DFT results

compound; symmetry; case; theory; remark; electron effective mass [electron masses]; expt.
CuCoOSe; R3m; -; DFT-PBEsol; -; 0.47; -
strontium aluminum titanium oxide SrAl₂TiO₆; No. 123; -; WC; -; 0.87; -
ordered MgS₀.₅Se₀.₅; No. 160; -; rSCAN; -; 0.25; -
anatase-type SnO₂; -; biaxial ε∥ = +2.4%, (001) plane; revPBE+D3(BJ); -; 0.24; unstrained SnO2 (P42/mnm): electron mass 0.3 m_e (density-of-states)
ordered PbZr₀.₅Ti₀.₅O₃; No. 123; -; WC; doubtful; 0.75; -
La₃Al₃N₂O₆; No. 8; -; r2SCAN+D3(BJ); -; 0.50; -
ZrSnGeSi₃N₈; No. 160; uniaxially strained by +2.4% along [0001], zero transverse strain; DFT (r2SCAN); -; 0.18; -
ordered In₀.₅Al₀.₅P; No. 115; uniaxially strained by -2% along [001]; DFT-PBE; -; 0.18; -
ordered Sb₀.₅P₀.₅As₂Ga₂; No. 8; -; rSCAN; doubtful; 0.26; -
Ge₂SiN₄; No. 160; biaxial ε∥ = +1.5%, (11-20) plane; DFT-PBEsol; -; 0.37; -
Sc₂SbFeO₆; No. 8; -; DFT-PBEsol; doubtful; 4.67; -
ordered Sn₀.₅Ge₀.₅S; No. 31; [001]–[100] shear strain: +1.8%; rev-vdW-DF2; doubtful; 0.30; -